At the DFT (LDA) level, the (010) surface of CrVP2 in Imm2 (4.7 Å film) (remark: doubtful) shows an electron work function of 4.90 eV. According to DFT (LDA), the (10-10) surface of NiAs-type SnCu in P63/mmc (7.1 Å film) has an electron work function of 4.43 eV. At the DFT (LDA) level, a two-dimensional structure of CdCl2-type CoCl2 (3-layer stack) shows an electron work function of 6.40 eV. According to DFT-PBEsol, the (010) facet of Ti2HfCN2 in Imm2 (film thickness 4.3 Å) has an electron work function of 2.78 eV. According to PBE+D3, the (111) surface of delta′-LiAl3 in Pm-3m (16.3 Å film) has an electron work function of 4.09 eV. According to DFT-PBE, the (100) surface of NbSiAs in P4/nmm (13.9 Å film) has an electron work function of 4.40 eV. At the DFT-PBE level, the (001) facet of FeB-type HfSi in Pnma (film thickness 10.5 Å) shows an electron work function of 4.04 eV. According to r2SCAN+rVV10, a two-dimensional structure of α-AgF2 (1 layer thick) has an electron work function of 7.41 eV. At the DFT-PBEsol level, the (111) facet of L12 Fe3Ge (film thickness 6.2 Å) shows an electron work function of 4.85 eV. According to RPBE, a (110) surface slab of CoAl (t ≈ 8 Å, outermost Al atoms replaced with Fe) has an electron work function of 4.80 eV. At the DFT-r2SCAN level, the (100) surface of V3B2 in P4/mbm (11.4 Å film) shows an electron work function of 4.09 eV. In experiments on Ag (Fm-3m), the work function is 4.7 eV (photoelectric). According to DFT-r2SCAN, the (0001) facet of Ag in R-3m (film thickness 14.6 Å) has an electron work function of 4.38 eV. According to revPBE, the (010) surface of Ca2CuO3 in Immm (3.8 Å film) has an electron work function of 3.50 eV. At the DFT-PBEsol level, the (10-10) facet of 2H-CaGe2 (film thickness 13.8 Å) shows an electron work function of 3.65 eV. According to DFT-PBE, the (100) facet of ordered PtGe0.5Si0.5 in Pmn2_1 (film thickness 5.4 Å) has an electron work function of 4.75 eV. According to DFT (LDA), the (11-20) facet of Si3CGe2 in P3m1 (film thickness 7.3 Å) has an electron work function of 4.87 eV. According to DFT-PBEsol, a (0001) film of Zr3Al (about 10 Å thick, with Nb for the outermost Zr) has an electron work function of 4.36 eV. According to DFT-PBEsol, the (11-20) facet of NiPt in R-3m (film thickness 5.3 Å) has an electron work function of 4.79 eV. At the DFT-PBE level, the (010) facet of W2MoGe2Si4 in Imm2 (film thickness 4.9 Å) shows an electron work function of 4.73 eV. At the TPSS level, the (001) facet of RuIn3 in P4_2/mnm (film thickness 10.8 Å) shows an electron work function of 4.15 eV. At the DFT-PBEsol level, the (100) facet of Ni3Fe in I4/mmm (film thickness 5.2 Å) shows an electron work function of 4.85 eV. When Pd (Fm-3m) is measured, the work function is 4.97 eV (after 1000 h outgassing at 900 K, photoelectric). At the revPBE level, the (10-10) surface of hcp Pd in P63/mmc (9.6 Å film) shows an electron work function of 5.02 eV. According to DFT-PBEsol, the (001) facet of ordered W0.5Mo0.5 in P2_1/m (film thickness 5.1 Å) has an electron work function of 4.38 eV. According to DFT-PBEsol, the (100) facet of RhGe in Pnma (film thickness 11.3 Å) has an electron work function of 4.65 eV. According to WC, the (010) facet of TiGeSi in Fdd2 (film thickness 10.7 Å) has an electron work function of 3.95 eV. At the DFT-PBEsol level, the (11-20) facet of WSiC2 in P3m1 (film thickness 4.6 Å) shows an electron work function of 4.49 eV. According to DFT (LDA), the (100) surface of CuSe2 in Pnnm (12.4 Å film) has an electron work function of 5.08 eV. According to DFT-PBE, a neutral missing W atom in a sheet of WSeTe (supercell of 36 atoms) (remark: doubtful) has an electron work function of 4.81 eV. According to DFT-PBEsol, a neutral Sb-on-Te antisite defect (site 1 of 6) in a sheet of Bi3SbTe6 (supercell of 20 atoms) (remark: doubtful) has an electron work function of 5.27 eV. At the DFT (LDA) level, a neutral missing Re atom in a sheet of MoReS4 (supercell of 36 atoms) shows an electron work function of 5.18 eV. According to r2SCAN+SOC, the (001) surface of ThRu2B2 in Fddd (10.0 Å film) has an electron work function of 3.19 eV. According to DFT-PBE, the (100) facet of DyCoSi in Pnma (film thickness 3.5 Å) has an electron work function of 3.22 eV.